{"compound": "Sr8Ir4CoPt3", "space_group": "R3m", "method": "SevenNet-l3i5 (machine-learned potential)", "elastic constant C44 [GPa]": 0.67, "ω_max(Γ) of the simulation cell [1/cm]": 312.1, "Sr2IrPt–Sr2IrCo mixing energy (R3m endmembers as reference) [meV atom⁻¹]": -10.27, "Poisson's ratio (Voigt–Reuss–Hill average)": 0.361}
{"compound": "Cr2GaC (chromium gallium carbide)", "space_group": "R-3m", "system": "(11-20) slab, 5.7 Å film", "method": "PBEsol+DMFT", "maximum PM-phase persistent d-shell moment [μB]": 2.284, "largest instantaneous d-shell moment m_inst [μB]": 2.871}
{"compound": "TiAu2 (101)", "space_group": "I4/mmm", "system": "9.5 Å film", "method": "r2SCAN", "density of states N(E) averaged over approximately EF ± 0.2 eV [states/eV per atom]": 0.656, "degree of spin polarisation around EF [%]": 12.75, "maximum local spin moment [μB]": 0.754}
{"compound": "Sc2PdAu (110)", "space_group": "P4/mmm", "system": "9.4 Å film", "method": "MS-PBEl", "workfunction [eV]": 3.4}
{"compound": "ordered Si1.5Ge0.5C (010)", "space_group": "Cm", "system": "7.8 Å film", "method": "r2SCAN", "E_surf [J/m²]": 1.4}
{"compound": "In2GaAl2As5 (100)", "space_group": "C2", "system": "13.9 Å film", "method": "r2SCAN", "mean nearest-neighbour distance [Å]": 2.507, "extent of the slab's atomic coordinates along the surface normal [Å]": 12.95, "separation of the closest pair of atoms [Å]": 2.401}
{"compound": "Pt3AgAu", "space_group": "Cm", "method": "r2SCAN", "remark": "doubtful: it includes the strain energy of another functional's geometry", "Pt3Au2–Pt3Ag2 mixing energy (R-3m endmembers as reference) [meV atom⁻¹]": -11.02}
{"compound": "V4AuCuC2", "space_group": "P-6m2", "system": "(11-20) surface, 4.3 Å film", "method": "HSE06", "density of states N(E) averaged over approximately EF ± 0.2 eV [states/eV per atom]": 0.368}